Calculated properties

Within r2SCAN, chalcopyrite ZnSnN2 (I-42d) is found to have a lowest optical phonon at the zone centre (negative if imaginary) of 141.4 cm⁻¹.

ordered PbZn2S2.5Se0.5 (R3m) was studied in PET-MAD-S 1.6 (machine-learned potential) (remark: without LO-TO splitting), where its top optical phonon equals 324 cm⁻¹.

Within PBEsol, C7Si9 (R3m) is found to have a density of states within about 0.4 eV of the Fermi level of 0.237 states/eV per atom.

Within PBEsol, Al2Ti3La3C2 (Fmmm) (remark: doubtful: the cell and its end members may not have kept one structure) is found to have an energy of mixing from Ti3AlC and La3AlC in the Pm-3m structure of 242.6 meV/atom.

Within PBEsol, La10CuAu (I4/mmm) is found to have a longitudinal speed of sound in a polycrystal of 2.767 km/s, a transverse speed of sound in a polycrystal of 1.604 km/s and an elastic Debye temperature of 169.7 K.

Within PBEsol, Cd2RuTi3 (P4/mmm) is found to have a net moment of 0.1 μB per atom.

ordered PdAl0.5Ga0.5 (P4/mmm) was studied in r2SCAN, where its density of states within about 0.2 eV of the Fermi level equals 0.304 states/eV per atom and its mean Fermi velocity equals 9.955 10⁵ m/s.

Within PBEsol, AlNb (Fd-3m) (on the lattice of WAl) (remark: without LO-TO splitting) is found to have a top optical phonon of 363 cm⁻¹.

CsPSSe2 (Immm) was studied in PBEsol, where its bulk modulus equals 8 GPa.

TiV2SiC4 (P3m1) was studied in PET-OMAD-S (machine-learned potential), where its shear modulus (Hill average) equals 67.14 GPa, its Young's modulus (Hill average) equals 180.6 GPa, its elastic constant C11 equals 302.4 GPa, its elastic constant C12 equals 137.8 GPa, its elastic constant C13 equals 140.2 GPa and its elastic constant C33 equals 309.1 GPa.

Within r2SCAN, MgLa2 (Cmcm) (-0.5% biaxial strain in the (001) plane) is found to have a density of states within about 0.2 eV of the Fermi level of 1.105 states/eV per atom, an energy relative to the unstrained cell of 0.260 meV/atom and a mean in-plane stress, positive in tension of -0.269 GPa.

Within N12, V2FeNi9 (Immm) is found to have a density of states within about 0.4 eV of the Fermi level of 1.016 states/eV per atom, a spin polarisation near the Fermi level of -10.09 % and a largest spin moment on one atom of 2.580 μB.

Al2GaP2Sb (P3m1) was studied in PBEsol, where its lattice constant a equals 4.014 Å, its lattice constant c equals 9.872 Å, its density equals 3.705 g/cm³ and its mean distance to the nearest neighbour equals 2.406 Å.

CuLi2 (I4/mmm) was studied in SevenNet-l3i5 (machine-learned potential), where its lowest optical phonon at the zone centre (negative if imaginary) equals 226.5 cm⁻¹.

Th2NiMgN4 (Pmm2) (+4.5% shear strain between [001] and [100]) was studied in HSE06 (remark: doubtful), where its theoretical band gap equals 0.9 eV.

Na2POF5 (Imm2) was studied in HSE06, where its theoretical band gap equals 6.5 eV.